First-principles data

Formula; Symmetry; Theory; Result
EuPtIn; Pnma; r²SCAN; magnitude of the spin contribution to the europium magnetic moment in the presence of SOC 6.70 Bohr magnetons
Tl2U3OsO12; Cm; r²SCAN; magnitude of the spin contribution to the osmium magnetic moment in the presence of SOC 1.17 Bohr magnetons